DFT results

amorphous InGaZnO4 of low density (5.53 g/cm³), O atom (neighbours Ga at 1.83 Å (which has 4 O), Zn at 2.05 Å (5 O), Zn at 2.20 Å (5 O), In at 2.27 Å (6 O); 3.55 Å from the defect) at an O vacancy (charge +2; the missing O was bonded to 1 In, 2 Ga and 1 Zn; nearest metals In at 2.4 Å, Ga at 2.5 Å, Zn at 2.5 Å, Ga at 2.7 Å and Ga at 3.3 Å) by LAK on r2SCAN geometries (remark: such values missed their lab check; a learned potential made the glass) => ¹⁷O quadrupole coupling constant (C_Q) -3.54 MHz, EFG tensor asymmetry 0.35